Calculated properties

[r2SCAN+rVV10] ZrNb6In in R-3m: calculated density = 8.47 g/cc, crystal binding energy relative to isolated atoms = 6.14 eV/atom, density of states at the Fermi energy = 1.258 per eV per atom